Computed values

formula & symmetry & case & method & remark & result \\
\hline
tetragonal MnAl2 intermetallic & P4/mmm & fixed MnGa2 cell & r2SCAN & - & mean distance to the nearest neighbour 2.525 Å; mean distance from the Al site to its 6 nearest neighbours 2.557 Å \\
tetragonal In3Zn2Sn intermetallic & P4/mmm & fixed Mg3Zn2Sn cell & r2SCAN & - & mean distance to the nearest neighbour 2.894 Å; mean distance from the In site to its first shell of neighbours 2.845 Å \\
monoclinic ScSeF & C2/m & fixed InSeF cell & r2SCAN+D3(BJ) & - & mean distance to the nearest neighbour 2.240 Å \\
trigonal platinum copper boride Pt2CuB & P-3m1 & fixed Pt2AgB cell & PBEsol & - & mean distance to the nearest neighbour 2.321 Å; mean distance from the Cu site to its 6 nearest neighbours 2.747 Å \\
monoclinic HgAu2SiSSe3 & Cm & fixed Ag2HgSiSSe3 cell & HSE06 & - & mean distance to the nearest neighbour 2.321 Å; mean distance from the Au site to its 4 nearest neighbours 2.759 Å \\
Sc3NiCu2 & Cmmm & +3% biaxial strain in the (001) plane, other dimensions held & r2SCAN & - & mean distance to the nearest neighbour 2.800 Å; shortest distance from Cu to its first shell of neighbours 2.827 Å; longest distance from Cu to its first shell of neighbours 2.888 Å \\
tetragonal strontium iridium aluminum silicide Sr2Ir2AlSi & P4mm & -4.5% equibiaxial strain in (001), other strain components zero & r2SCAN & - & mean distance to the nearest neighbour 2.632 Å; shortest distance from Ir to its first shell of neighbours 2.350 Å; longest distance from Ir to its first shell of neighbours 2.440 Å \\
Sr2CdPSb & Cmc21 & on the lattice of Sr2CdAsSb & HSE06 & - & mean distance to the nearest neighbour 2.899 Å; mean distance from the P site to its 6 nearest neighbours 2.973 Å \\
orthorhombic AlBNP & Pmm2 & -3% equibiaxial strain in (010), other strain components zero & r2SCAN & - & mean distance to the nearest neighbour 1.762 Å; shortest distance from Al to its first shell of neighbours 1.878 Å; longest distance from Al to its first shell of neighbours 1.878 Å \\
tetragonal nickel zinc silicide NiZn2Si & I4/mmm & fixed NiCu2Si cell & r2SCAN & - & mean distance to the nearest neighbour 2.432 Å; mean distance from the Zn site to its 12 nearest neighbours 2.510 Å \\
SrSF6 & C2 & - & PBEsol & doubtful & mean distance to the nearest neighbour 1.923 Å; lattice constant a 6.392 Å; lattice constant b 6.374 Å; lattice constant c 6.282 Å; β of the conventional cell 112.8 ° \\
scheelite lutetium orthoniobate & I4_1/a & +1% equibiaxial strain in (001), other strain components zero & r2SCAN & - & mean distance to the nearest neighbour 1.952 Å; shortest distance from Lu to its first shell of neighbours 2.314 Å; longest distance from Lu to its first shell of neighbours 2.346 Å \\